Computed values

Within r2SCAN, an O atom (bonded to 1 Ga and 3 Zn; 3.26 Å from the defect) at an O vacancy (charge +2; the missing O was bonded to 4 Zn; nearest metals Zn at 2.2 Å, Zn at 2.5 Å, Zn at 2.6 Å, Ga at 3.3 Å and Ga at 3.6 Å) in amorphous indium gallium zinc oxide with an atomic ratio of In:Ga:Zn = 1:1:2 (remark: not checked against measurements; a learned potential made the glass; without the cell's charged background, about 0.2 eV higher per unit of positive charge; with the core hole its sign may differ) is found to have an O 1s BE shift (initial state only) vs. mean O BE of the defect-free film of 0.48 eV and a change in the atom's initial-state O 1s binding energy on introducing the defect of 0.21 eV. Within ωB97X-D3(BJ), the gas-phase ligand exchange MoCp2Cl2 + BH3 → MoHCp2Cl + BH2Cl is found to have an entropy of activation at 298 K and 1 bar (singlet pathway, from separated reactants) of -152.6 J/(mol K) and a change in zero-point energy on going from the free reactants to the singlet transition state of 9.6 kJ mol⁻¹. Within binary-encounter-Bethe (BEB) theory on G0W0 levels//ωB97X-D3(BJ), gaseous [MgF2]2 (name: magnesium difluoride dimer) (remark: not checked against measurements) is found to have an electron energy at which the ionization cross section peaks of 104 eV. the dissociation of adsorbed SiH4 into adsorbed SiH3 and H on Mo(110) with 2.3 preadsorbed Cp ligands per nm² (in-plane cell area 1.75 nm²) was studied in harmonic transition-state theory on optB88-vdW//rev-vdW-DF2 (remark: the same calculation in rev-vdW-DF2 missed its lab check on clean surfaces' barriers), where its base-10 logarithm of the per-site reverse rate constant in s⁻¹ at 300 °C and unit coverages equals 9.1 and its log10 γ (reaction probability per gas-phase collision with the surface, no blocking by the layer, 300 °C) equals 0.0. interstitial O in the HfSiO4/Si(001) interface region (0.8 Å into the Si from interface 2, the lower (001) face of Si against HfSiO4, bonded to 2 Si at charge 0, bonded to 1 Hf + 1 Si at charge -2) was studied in HSE06 (remark: one site in one model; one charge is only metastable; its depth differs with its charge; this method missed its lab check), where its energy of the 0/-1 charge transition level above the valence-band maximum of silicon equals 2.53 eV, its CTL (0/-1) depth below the Si CBM equals -1.41 eV, its 0/-1 trap level above the valence band edge of amorphous HfSiO4 equals 5.86 eV and its energy from the 0/-1 transition level up to the amorphous HfSiO4 CBM equals 0.04 eV. Within HSE06, magnesium substituting for aluminum next to zirconium substituting for aluminum in sapphire (alumina) (charge -1, spin 1/2, about C1 symmetry, nucleus: Al with 6 O at 1.80 to 2.00 Å, 3.27 Å from the atom with the most spin) is found to have a ²⁷Al CQ of -4.42 MHz, an EFG asymmetry parameter η of 0.69, a net spin within the atom's Voronoi cell of 0.006 electrons, an atomic s spin population ρs (PAW sphere) of 0.002 electrons, a p-projected spin magnetization within the atom's PAW sphere of 0.001 electrons and a Nd↑ − Nd↓ in the atom's PAW sphere of 0.002 electrons. layered hexagonal (held flat) AlN with Ca on 12.5% of the cation sites and compensating vacancies on 4.17% of the N sites (stress-free, one quasi-random Al42Ca6N46 cell) was studied in r2SCAN+rVV10 (remark: not checked against measurements), where its a equals 3.354 Å and its unit-cell edge c equals 4.273 Å. Within r2SCAN-D4//ωB97X-D3(BJ), the gas-phase dissociation TeCl(NiPr2) → TeCl + NiPr2 (remark: not checked against measurements) is found to have an energy required to break the bond at T = 0 K of 1.81 eV.